Relaxed structures from a DFT study of N on O's site next to Sr on Hf's site in HfO2 (Pca21)

They can include metastable forms and reference structures, such as a clean host or a free molecule. Learned potentials proposed many of the starting structures, and made any amorphous part.

A periodic cell (Hf47NO95Sr, charge +1), relaxed in HSE06:
144
Lattice="-5.245 -10.0681 5.0615 -5.245 5.0341 -10.1229 5.245 -5.0341 -10.1229" pbc="T T T"
Sr -0.079 -1.237 -17.66
O -1.331 -4.833 -16.474
O -1.4 0.361 -16.398
O -2.72 -2.751 -15.784
Hf -2.42 -6.219 -15.185
Hf -2.548 -0.738 -15.192
Hf 0.247 -4.031 -15.122
N -1.463 -2.541 -15.095
O -3.844 -5.247 -13.908
O -1.21 -4.903 -13.871
O -3.869 -0.101 -13.855
O -1.198 0.197 -13.884
O -1.859 -2.308 -13.729
O -1.914 -7.218 -13.385
O -4.47 -2.84 -13.407
O 0.707 -2.847 -13.413
O -4.565 -7.896 -13.334
Hf -2.771 -8.886 -12.619
Hf -0.169 -6.266 -12.601
Hf -5.424 -6.238 -12.608
Hf -2.826 -3.96 -12.62
Hf 2.462 -3.848 -12.634
Hf -0.081 -1.128 -12.63
Hf -2.794 1.259 -12.58
O -1.354 -9.857 -11.37
O -4.04 -5.194 -11.39
O 1.2 -5.194 -11.396
O -1.425 -4.872 -11.367
O 3.843 -4.841 -11.426
O -4.021 -0.184 -11.388
O -1.397 0.173 -11.399
O -3.885 -10.124 -11.242
O -0.754 -2.232 -10.988
O -3.343 -7.791 -10.852
O -3.343 -2.849 -10.907
O 1.899 -2.841 -10.854
O -0.706 -7.209 -10.801
O -5.934 -7.141 -10.785
O -5.955 -2.184 -10.849
O -3.325 2.203 -10.845
Hf -2.458 -11.218 -10.115
Hf 0.182 -8.907 -10.102
Hf -5.024 -8.827 -10.095
Hf -2.45 -6.192 -10.08
Hf 2.797 -6.203 -10.111
Hf -5.098 -3.864 -10.108
Hf 0.15 -3.867 -10.131
Hf -2.454 -1.19 -10.14
Hf -5.082 1.167 -10.145
O 1.345 -5.25 -8.862
O -3.846 -5.226 -8.858
O -6.477 -4.833 -8.853
O 3.876 -4.7 -8.947
O -3.833 -0.348 -8.869
O -6.475 0.135 -8.895
O -1.224 0.19 -8.881
O -3.826 -10.248 -8.789
O -1.219 -9.881 -8.834
O -1.224 -4.829 -8.847
O 3.229 -7.307 -8.443
O 0.722 -2.828 -8.369
O -1.881 -2.203 -8.359
O -4.483 1.92 -8.418
O -1.916 -12.228 -8.285
O -4.517 -7.881 -8.273
O -7.156 -7.182 -8.302
O -1.908 -7.194 -8.279
O -4.539 -2.912 -8.298
O -7.152 -2.183 -8.32
O 0.705 -7.943 -8.231
Hf 2.52 -8.963 -7.689
Hf 2.447 -3.835 -7.657
Hf -0.166 -11.239 -7.556
Hf -2.77 -8.881 -7.559
Hf -5.415 -6.182 -7.588
Hf -0.165 -6.218 -7.61
Hf -2.781 -3.867 -7.586
Hf -8.058 -3.848 -7.589
Hf -5.39 -1.203 -7.62
Hf -0.17 -1.152 -7.617
Hf -2.814 1.144 -7.636
O -4.031 -10.247 -6.295
O 1.238 -10.096 -6.3
O -1.418 -9.882 -6.292
O -9.277 -5.204 -6.331
O -4.017 -5.24 -6.323
O 1.185 -5.164 -6.347
O -1.402 -4.867 -6.32
O -6.647 -4.816 -6.321
O -3.967 -0.252 -6.331
O -1.4 0.195 -6.333
O -3.553 2.26 -5.852
O -5.942 -7.199 -5.792
O -0.56 -7.21 -5.752
O -3.306 -2.885 -5.783
O -8.604 -2.785 -5.828
O -5.931 -2.163 -5.771
O -0.714 -2.163 -5.831
O -0.699 -12.208 -5.742
O -3.281 -7.904 -5.746
O 1.908 -2.871 -5.741
Hf -5.057 -3.868 -5.062
Hf -2.428 -1.192 -5.078
Hf 0.162 -13.93 -5.023
Hf -2.464 -11.254 -5.036
Hf -5.073 -8.859 -5.046
Hf 0.098 -8.942 -4.975
Hf -7.682 -6.168 -5.046
Hf -2.428 -6.2 -5.044
Hf 0.12 -3.791 -5.035
O -8.966 -5.08 -3.861
O -3.844 -10.238 -3.794
O -1.216 -9.878 -3.774
O -3.8 -5.23 -3.795
O -6.4 -4.862 -3.785
O -1.199 -4.86 -3.791
O -3.834 -0.212 -3.788
O -1.238 0.195 -3.814
O -1.882 -7.237 -3.261
O -4.535 -2.871 -3.26
O -1.898 -2.194 -3.294
O -1.95 -12.168 -3.193
O -4.544 -7.891 -3.248
O -7.18 -7.198 -3.244
O 0.703 -2.818 -3.246
Hf -2.809 -8.895 -2.515
Hf -5.418 -6.209 -2.514
Hf -0.173 -6.215 -2.512
Hf -2.792 -3.855 -2.523
Hf -0.18 -1.141 -2.523
O -4.038 -10.266 -1.269
O -1.422 -9.858 -1.255
O -4.026 -5.239 -1.256
O -1.427 -4.878 -1.285
O -3.371 -2.849 -0.759
O -0.718 -2.177 -0.752
O -3.361 -7.9 -0.735
O -6.023 -7.228 -0.725
Hf -2.47 -11.232 0.008
Hf -5.095 -8.897 -0.003
Hf -2.462 -6.233 -0.018
O -3.853 -10.236 1.259
O -3.843 -5.261 1.261
O -4.558 -7.881 1.802

A periodic cell (Hf47NO95Sr, net moment 1 μB), relaxed in HSE06:
144
Lattice="-5.245 -10.0681 5.0615 -5.245 5.0341 -10.1229 5.245 -5.0341 -10.1229" pbc="T T T"
Hf -0.066 -1.125 -17.933
O -1.531 -4.963 -16.551
O -1.323 -0.003 -16.438
N -1.126 -1.309 -16.056
O -3.284 -2.963 -15.954
Hf -2.468 -6.214 -15.18
Sr -0.006 -3.628 -15.194
Hf -2.888 -1.391 -14.8
O -3.922 -5.216 -13.917
O -1.325 0.177 -13.912
O -1.37 -4.944 -13.833
O -3.984 -0.062 -13.809
O -4.349 -2.656 -13.587
O -4.544 -7.903 -13.393
O -1.916 -7.258 -13.374
O -1.817 -2.285 -13.338
O 0.765 -2.786 -13.07
Hf -0.169 -6.19 -12.665
Hf -2.786 -8.889 -12.644
Hf -5.435 -6.242 -12.646
Hf -2.795 -3.965 -12.622
Hf 2.422 -3.86 -12.628
Hf -0.18 -1.133 -12.584
Hf -2.794 1.235 -12.622
O -4.055 -10.227 -11.424
O -1.399 -9.87 -11.397
O -4.037 -5.243 -11.38
O 3.839 -4.838 -11.381
O -4.032 -0.194 -11.374
O -1.423 0.209 -11.359
O 1.204 -5.236 -11.338
O -1.399 -4.834 -11.341
O -5.988 -7.303 -10.872
O -3.339 -2.865 -10.864
O -5.952 -2.2 -10.885
O -3.331 -7.898 -10.81
O -0.711 -7.205 -10.833
O -0.697 -2.129 -10.755
O -3.329 2.186 -10.834
O 1.961 -2.912 -10.7
Hf -2.428 -11.237 -10.133
Hf -5.045 -8.897 -10.054
Hf 0.169 -8.892 -10.136
Hf -2.43 -6.219 -10.086
Hf 2.783 -6.204 -10.119
Hf -5.067 -3.853 -10.093
Hf 0.165 -3.851 -10.111
Hf -2.473 -1.173 -10.101
Hf -5.078 1.164 -10.13
O -3.854 -10.265 -8.854
O -6.449 -4.861 -8.868
O 4.019 -4.799 -8.87
O -3.854 -0.174 -8.882
O -6.46 0.177 -8.893
O -1.216 -9.848 -8.848
O -3.83 -5.221 -8.848
O 1.405 -5.235 -8.809
O -1.206 -4.844 -8.831
O -1.218 0.185 -8.847
O -7.143 -2.202 -8.36
O -1.909 -12.246 -8.334
O -4.539 -7.905 -8.296
O 0.703 -7.895 -8.323
O -7.15 -7.183 -8.305
O -1.922 -7.197 -8.281
O 3.378 -7.222 -8.33
O -4.536 -2.865 -8.301
O -1.928 -2.166 -8.289
O -4.541 2.152 -8.322
O 0.693 -2.887 -8.247
Hf 2.442 -8.925 -7.661
Hf -0.189 -11.257 -7.617
Hf -2.783 -8.898 -7.576
Hf -5.397 -6.187 -7.588
Hf -0.159 -6.206 -7.572
Hf -8.03 -3.856 -7.603
Hf -2.791 -3.848 -7.559
Hf 2.375 -3.837 -7.575
Hf -5.401 -1.152 -7.557
Hf -0.192 -1.154 -7.576
Hf -2.787 1.163 -7.577
O -3.92 -0.278 -6.392
O 1.161 -10.281 -6.348
O -4.023 -10.246 -6.3
O -1.425 -9.886 -6.322
O -9.267 -5.217 -6.348
O -4.023 -5.228 -6.32
O 1.194 -5.23 -6.254
O -6.631 -4.839 -6.342
O -1.408 -4.849 -6.313
O -1.364 0.234 -6.319
O -3.248 2.307 -5.927
O -0.716 -12.224 -5.784
O -3.32 -7.901 -5.77
O -5.933 -7.21 -5.806
O -0.684 -7.217 -5.782
O -8.575 -2.868 -5.801
O 1.916 -2.889 -5.767
O -5.949 -2.175 -5.764
O -0.727 -2.137 -5.779
O -3.31 -2.893 -5.73
Hf 0.173 -13.899 -5.107
Hf 0.139 -8.956 -5.108
Hf -7.652 -6.207 -5.081
Hf -2.454 -6.209 -5.057
Hf -2.506 -1.118 -5.051
Hf -2.467 -11.254 -5.039
Hf -5.078 -8.886 -5.033
Hf -5.071 -3.851 -5.047
Hf 0.117 -3.803 -5.045
O -9.048 -5.198 -3.852
O -3.847 -10.269 -3.781
O -1.218 -9.87 -3.783
O -3.844 -5.246 -3.796
O -6.455 -4.855 -3.802
O -1.263 -4.83 -3.793
O -1.224 0.2 -3.802
O -3.834 -0.218 -3.718
O -7.124 -7.221 -3.304
O -1.878 -7.234 -3.259
O 0.713 -2.789 -3.261
O -1.942 -12.231 -3.212
O -4.517 -7.904 -3.242
O -4.556 -2.879 -3.227
O -1.915 -2.172 -3.226
Hf -2.79 -8.911 -2.516
Hf -5.409 -6.211 -2.533
Hf -0.229 -6.169 -2.502
Hf -2.813 -3.844 -2.537
Hf -0.191 -1.144 -2.528
O -4.016 -10.274 -1.262
O -1.398 -9.913 -1.255
O -4.02 -5.218 -1.275
O -1.408 -4.843 -1.274
O -3.313 -7.913 -0.726
O -5.891 -7.165 -0.698
O -3.319 -2.87 -0.702
O -0.691 -2.142 -0.688
Hf -2.461 -11.245 0.009
Hf -5.075 -8.891 0.003
Hf -2.453 -6.226 0
O -3.828 -10.237 1.249
O -3.854 -5.25 1.239
O -4.537 -7.904 1.821

A periodic cell (Hf47NO95Sr, charge -1), relaxed in HSE06:
144
Lattice="-5.245 -10.0681 5.0615 -5.245 5.0341 -10.1229 5.245 -5.0341 -10.1229" pbc="T T T"
Hf -0.103 -1.148 -17.865
O -1.531 -4.964 -16.55
O -1.341 0.006 -16.352
O -3.28 -2.938 -15.916
N -0.836 -1.36 -15.902
Hf -2.469 -6.208 -15.176
Sr -0.001 -3.605 -15.202
Hf -2.699 -1.267 -15.004
O -3.916 -5.242 -13.922
O -1.373 -4.92 -13.841
O -3.923 -0.106 -13.849
O -1.302 0.272 -13.848
O -4.459 -2.771 -13.483
O -4.54 -7.904 -13.396
O -1.903 -7.244 -13.383
O -1.892 -2.219 -13.349
O 0.745 -2.801 -13.051
Hf -2.778 -8.892 -12.659
Hf -0.175 -6.176 -12.673
Hf -5.428 -6.245 -12.638
Hf -2.811 -3.926 -12.648
Hf 2.422 -3.854 -12.628
Hf -0.203 -1.134 -12.609
Hf -2.796 1.218 -12.625
O -3.977 -10.187 -11.464
O -1.368 -9.857 -11.404
O -4.037 -5.23 -11.385
O -1.402 -4.827 -11.353
O 3.841 -4.839 -11.376
O -4.034 -0.19 -11.385
O 1.207 -5.235 -11.345
O -1.429 0.204 -11.34
O -5.972 -7.295 -10.855
O -5.946 -2.189 -10.875
O -3.328 -7.885 -10.826
O -0.702 -7.194 -10.83
O -3.332 -2.866 -10.843
O -0.7 -2.13 -10.762
O -3.334 2.183 -10.819
O 1.966 -2.915 -10.699
Hf -2.421 -11.223 -10.147
Hf -5.055 -8.967 -10.086
Hf 0.174 -8.888 -10.14
Hf -2.442 -6.216 -10.107
Hf 2.784 -6.206 -10.119
Hf -5.067 -3.851 -10.101
Hf 0.162 -3.851 -10.122
Hf -2.471 -1.176 -10.098
Hf -5.081 1.165 -10.132
O -3.839 -10.265 -8.859
O -1.211 -9.846 -8.851
O -3.83 -5.219 -8.853
O -6.446 -4.858 -8.869
O -3.856 -0.173 -8.888
O -6.463 0.181 -8.89
O 1.399 -5.236 -8.824
O -1.21 -4.835 -8.838
O 4.012 -4.798 -8.843
O -1.216 0.183 -8.837
O -7.143 -2.2 -8.357
O -1.913 -12.241 -8.334
O -4.538 -7.905 -8.308
O 0.699 -7.894 -8.316
O -7.177 -7.156 -8.279
O -1.927 -7.193 -8.289
O 3.354 -7.221 -8.339
O -4.537 -2.863 -8.298
O 0.701 -2.888 -8.252
O -1.925 -2.166 -8.282
O -4.556 2.146 -8.299
Hf -0.19 -11.249 -7.609
Hf -2.794 -8.894 -7.584
Hf 2.439 -8.92 -7.644
Hf -5.4 -6.204 -7.595
Hf -0.176 -6.207 -7.588
Hf -8.028 -3.858 -7.604
Hf -2.794 -3.852 -7.566
Hf 2.394 -3.848 -7.588
Hf -0.185 -1.161 -7.572
Hf -5.402 -1.15 -7.558
Hf -2.786 1.165 -7.577
O -9.269 -5.218 -6.353
O -3.913 -0.282 -6.397
O 1.157 -10.26 -6.344
O -4.035 -10.249 -6.312
O -1.433 -9.885 -6.322
O -4.026 -5.229 -6.324
O 1.188 -5.228 -6.289
O -6.635 -4.837 -6.34
O -1.41 -4.849 -6.317
O -1.358 0.229 -6.315
O -3.217 2.299 -5.92
O -0.713 -12.228 -5.783
O -3.325 -7.902 -5.771
O -5.933 -7.212 -5.801
O -0.691 -7.213 -5.783
O -8.576 -2.868 -5.8
O 1.933 -2.904 -5.763
O -5.944 -2.174 -5.767
O -0.713 -2.145 -5.771
O -3.305 -2.894 -5.73
Hf 0.175 -13.912 -5.094
Hf 0.142 -8.933 -5.078
Hf -7.662 -6.206 -5.079
Hf -2.454 -6.212 -5.059
Hf -5.07 -3.849 -5.05
Hf -2.501 -1.12 -5.053
Hf -2.464 -11.251 -5.043
Hf -5.083 -8.895 -5.039
Hf 0.131 -3.821 -5.043
O -9.063 -5.21 -3.853
O -3.848 -10.271 -3.786
O -1.227 -9.881 -3.784
O -3.84 -5.24 -3.798
O -6.453 -4.856 -3.806
O -1.241 -4.842 -3.797
O -1.219 0.199 -3.799
O -3.827 -0.216 -3.723
O -7.125 -7.217 -3.299
O -1.902 -7.222 -3.256
O 0.706 -2.813 -3.257
O -1.937 -12.233 -3.211
O -4.522 -7.909 -3.24
O -4.551 -2.875 -3.227
O -1.912 -2.174 -3.23
Hf -2.787 -8.911 -2.519
Hf -5.402 -6.211 -2.535
Hf -0.192 -6.195 -2.524
Hf -2.803 -3.849 -2.537
Hf -0.187 -1.151 -2.531
O -4.01 -10.278 -1.263
O -1.396 -9.91 -1.256
O -4.008 -5.221 -1.276
O -1.401 -4.842 -1.277
O -3.307 -7.916 -0.724
O -5.879 -7.159 -0.699
O -3.316 -2.869 -0.707
O -0.694 -2.146 -0.698
Hf -2.446 -11.255 0.011
Hf -5.07 -8.89 0.003
Hf -2.445 -6.219 -0.006
O -3.83 -10.239 1.247
O -3.848 -5.243 1.243
O -4.537 -7.899 1.82

A periodic cell (Hf47NO95Sr, charge +1), relaxed in DD-r2SCAN (21.2% exact exchange):
144
Lattice="-5.2256 -10.0338 5.043 -5.2256 5.0169 -10.086 5.2256 -5.0169 -10.086" pbc="T T T"
Sr -0.078 -1.241 -17.592
O -1.321 -4.814 -16.414
O -1.392 0.358 -16.337
O -2.73 -2.758 -15.712
Hf -2.413 -6.201 -15.129
Hf 0.244 -4.024 -15.069
Hf -2.542 -0.74 -15.139
N -1.463 -2.538 -15.036
O -3.833 -5.236 -13.856
O -1.211 -4.886 -13.821
O -3.863 -0.111 -13.809
O -1.202 0.199 -13.833
O -1.852 -2.297 -13.667
O 0.7 -2.847 -13.357
O -4.552 -7.878 -13.274
O -1.912 -7.191 -13.324
O -4.456 -2.839 -13.344
Hf -2.76 -8.862 -12.573
Hf -5.402 -6.216 -12.564
Hf -0.167 -6.246 -12.555
Hf -2.81 -3.951 -12.573
Hf 2.454 -3.841 -12.587
Hf -0.083 -1.128 -12.586
Hf -2.783 1.248 -12.536
O 1.205 -5.186 -11.354
O 3.838 -4.821 -11.382
O -3.997 -0.195 -11.35
O -1.383 0.174 -11.357
O -1.342 -9.822 -11.329
O -4.015 -5.187 -11.348
O -1.41 -4.855 -11.326
O -3.866 -10.094 -11.202
O -3.323 -2.851 -10.854
O -0.747 -2.223 -10.939
O -3.322 -7.776 -10.798
O 1.899 -2.841 -10.804
O -5.926 -2.172 -10.798
O -3.304 2.181 -10.793
O -0.696 -7.18 -10.748
O -5.906 -7.113 -10.735
Hf -2.448 -11.182 -10.078
Hf 0.18 -8.881 -10.065
Hf -5.007 -8.801 -10.058
Hf 2.788 -6.183 -10.072
Hf -5.078 -3.855 -10.071
Hf 0.151 -3.859 -10.093
Hf -2.443 -1.188 -10.103
Hf -5.062 1.154 -10.109
Hf -2.441 -6.171 -10.043
O 3.858 -4.683 -8.912
O -6.458 0.136 -8.864
O -3.819 -10.221 -8.76
O -1.222 -9.845 -8.803
O -3.838 -5.216 -8.825
O 1.334 -5.239 -8.831
O -6.46 -4.815 -8.822
O -1.225 -4.81 -8.814
O -3.825 -0.357 -8.841
O -1.225 0.19 -8.85
O 3.204 -7.274 -8.394
O -4.477 1.895 -8.375
O -7.136 -7.153 -8.26
O -4.529 -2.913 -8.253
O 0.714 -2.827 -8.328
O -7.132 -2.172 -8.277
O -1.88 -2.192 -8.316
O -1.915 -12.183 -8.244
O -4.508 -7.866 -8.23
O 0.692 -7.928 -8.186
O -1.909 -7.165 -8.235
Hf 2.509 -8.936 -7.658
Hf -5.394 -6.162 -7.56
Hf -0.164 -6.198 -7.581
Hf -2.771 -3.858 -7.557
Hf -8.027 -3.842 -7.562
Hf 2.439 -3.824 -7.627
Hf -5.371 -1.2 -7.592
Hf -0.168 -1.149 -7.588
Hf -2.802 1.134 -7.608
Hf -0.164 -11.202 -7.528
Hf -2.759 -8.857 -7.532
O -4.008 -10.222 -6.274
O 1.242 -10.077 -6.276
O -1.403 -9.845 -6.271
O -9.234 -5.198 -6.308
O -3.995 -5.23 -6.3
O 1.184 -5.15 -6.328
O -6.615 -4.798 -6.298
O -1.39 -4.847 -6.296
O -3.947 -0.258 -6.309
O -1.39 0.197 -6.309
O -5.913 -7.17 -5.758
O -8.566 -2.789 -5.796
O -0.704 -2.15 -5.797
O -3.538 2.247 -5.824
O -0.689 -12.164 -5.709
O -3.262 -7.888 -5.714
O -0.553 -7.178 -5.717
O -3.287 -2.885 -5.748
O 1.907 -2.872 -5.705
O -5.903 -2.151 -5.738
Hf -2.419 -1.19 -5.057
Hf 0.163 -13.889 -5.005
Hf -2.453 -11.215 -5.019
Hf 0.106 -8.912 -4.96
Hf -5.054 -8.835 -5.029
Hf -7.655 -6.15 -5.029
Hf -2.42 -6.182 -5.026
Hf -5.039 -3.86 -5.043
Hf 0.117 -3.784 -5.017
O -3.834 -10.211 -3.781
O -1.213 -9.84 -3.763
O -3.794 -5.223 -3.781
O -8.938 -5.071 -3.847
O -6.383 -4.843 -3.771
O -1.204 -4.84 -3.777
O -3.826 -0.222 -3.775
O -1.241 0.197 -3.799
O -1.897 -2.182 -3.268
O -1.948 -12.122 -3.169
O -4.534 -7.875 -3.225
O -7.162 -7.17 -3.221
O -1.881 -7.208 -3.237
O -4.524 -2.873 -3.236
O 0.694 -2.822 -3.218
Hf -2.796 -8.869 -2.506
Hf -5.397 -6.19 -2.506
Hf -0.172 -6.195 -2.503
Hf -2.781 -3.849 -2.513
Hf -0.178 -1.14 -2.512
O -4.015 -10.24 -1.265
O -1.408 -9.822 -1.253
O -4.004 -5.23 -1.252
O -1.414 -4.859 -1.28
O -3.341 -7.885 -0.72
O -5.994 -7.201 -0.711
O -3.351 -2.85 -0.743
O -0.707 -2.166 -0.733
Hf -2.46 -11.195 0.007
Hf -5.076 -8.872 -0.003
Hf -2.453 -6.213 -0.017
O -3.847 -10.213 1.254
O -3.837 -5.251 1.257
O -4.546 -7.866 1.806

A periodic cell (Hf47NO95Sr, net moment 1 μB), relaxed in DD-r2SCAN (21.2% exact exchange):
144
Lattice="-5.2256 -10.0338 5.043 -5.2256 5.0169 -10.086 5.2256 -5.0169 -10.086" pbc="T T T"
Hf -0.068 -1.12 -17.873
O -1.522 -4.946 -16.495
O -1.315 -0.002 -16.379
N -1.108 -1.309 -15.989
O -3.261 -2.958 -15.888
Hf -2.461 -6.19 -15.126
Sr -0.012 -3.608 -15.145
Hf -2.876 -1.379 -14.75
O -3.913 -5.203 -13.868
O -1.33 0.18 -13.866
O -1.37 -4.921 -13.788
O -3.975 -0.063 -13.761
O -4.337 -2.651 -13.531
O -4.533 -7.882 -13.335
O -1.916 -7.224 -13.313
O -1.815 -2.269 -13.28
O 0.749 -2.791 -13.004
Hf -2.774 -8.861 -12.6
Hf -5.415 -6.219 -12.602
Hf -0.169 -6.164 -12.622
Hf -2.786 -3.949 -12.579
Hf 2.415 -3.849 -12.585
Hf -2.785 1.23 -12.577
Hf -0.178 -1.128 -12.538
O -4.034 -10.201 -11.386
O -1.387 -9.831 -11.359
O -4.016 -5.231 -11.34
O 1.208 -5.224 -11.3
O -1.387 -4.812 -11.304
O 3.832 -4.814 -11.342
O -4.01 -0.198 -11.335
O -1.41 0.214 -11.322
O -3.314 -7.881 -10.759
O -5.961 -7.272 -10.824
O -0.702 -7.173 -10.783
O -3.322 -2.862 -10.814
O -5.925 -2.185 -10.837
O -3.31 2.171 -10.782
O 1.961 -2.909 -10.651
O -0.689 -2.113 -10.701
Hf -2.42 -11.195 -10.097
Hf 0.167 -8.863 -10.101
Hf -2.422 -6.196 -10.053
Hf 2.771 -6.179 -10.084
Hf -5.051 -3.843 -10.058
Hf 0.165 -3.838 -10.076
Hf -2.465 -1.167 -10.065
Hf -5.06 1.16 -10.094
Hf -5.03 -8.871 -10.021
O -3.847 -0.179 -8.851
O -6.444 0.182 -8.864
O -3.851 -10.241 -8.824
O -1.22 -9.809 -8.819
O -3.823 -5.209 -8.819
O 1.393 -5.222 -8.78
O -6.432 -4.841 -8.837
O -1.209 -4.822 -8.803
O 3.996 -4.775 -8.839
O -1.221 0.19 -8.818
O -1.911 -12.195 -8.291
O -4.531 -7.889 -8.257
O 0.692 -7.876 -8.282
O -7.13 -7.151 -8.264
O 3.357 -7.188 -8.29
O -4.526 -2.864 -8.261
O -7.121 -2.188 -8.322
O -4.533 2.137 -8.276
O -1.923 -7.165 -8.241
O 0.685 -2.885 -8.206
O -1.928 -2.151 -8.248
Hf -0.188 -11.216 -7.59
Hf -2.774 -8.869 -7.551
Hf 2.433 -8.896 -7.635
Hf -5.376 -6.166 -7.562
Hf -7.999 -3.845 -7.578
Hf -0.19 -1.149 -7.551
Hf -2.776 1.158 -7.55
Hf -0.16 -6.183 -7.547
Hf -2.78 -3.837 -7.535
Hf 2.372 -3.831 -7.547
Hf -5.382 -1.147 -7.532
O -3.902 -0.281 -6.371
O -4.001 -10.217 -6.28
O 1.163 -10.249 -6.327
O -1.414 -9.847 -6.303
O -9.223 -5.205 -6.328
O -4 -5.216 -6.3
O -6.598 -4.817 -6.322
O -1.394 -4.826 -6.293
O -1.352 0.237 -6.3
O 1.198 -5.22 -6.233
O -3.223 2.287 -5.89
O -0.706 -12.173 -5.751
O -5.904 -7.178 -5.774
O -0.675 -7.185 -5.751
O -8.537 -2.865 -5.771
O -3.302 -7.88 -5.74
O -3.29 -2.889 -5.699
O 1.916 -2.888 -5.734
O -5.922 -2.162 -5.733
O -0.717 -2.121 -5.746
Hf 0.172 -13.852 -5.09
Hf 0.139 -8.925 -5.091
Hf -7.625 -6.182 -5.066
Hf -2.458 -11.214 -5.022
Hf -5.059 -8.858 -5.016
Hf -2.445 -6.186 -5.042
Hf -5.052 -3.84 -5.031
Hf 0.116 -3.791 -5.028
Hf -2.497 -1.113 -5.034
O -3.84 -10.239 -3.77
O -1.22 -9.83 -3.772
O -9.021 -5.184 -3.842
O -3.837 -5.233 -3.784
O -6.438 -4.831 -3.791
O -1.265 -4.809 -3.782
O -1.226 0.206 -3.791
O -3.827 -0.219 -3.711
O -7.106 -7.187 -3.282
O -1.941 -12.182 -3.189
O -4.508 -7.884 -3.219
O -1.878 -7.202 -3.238
O -4.545 -2.875 -3.205
O 0.703 -2.786 -3.236
O -1.914 -2.155 -3.201
Hf -2.78 -8.883 -2.508
Hf -5.389 -6.187 -2.525
Hf -0.228 -6.147 -2.495
Hf -2.802 -3.832 -2.529
Hf -0.188 -1.136 -2.52
O -3.993 -10.245 -1.26
O -1.385 -9.873 -1.253
O -3.998 -5.205 -1.273
O -1.395 -4.818 -1.271
O -3.295 -7.894 -0.714
O -5.862 -7.131 -0.683
O -3.3 -2.867 -0.688
O -0.679 -2.123 -0.67
Hf -2.452 -11.205 0.006
Hf -5.057 -8.862 0.001
Hf -2.445 -6.201 -0.002
O -3.821 -10.208 1.243
O -3.847 -5.237 1.233
O -4.527 -7.884 1.826
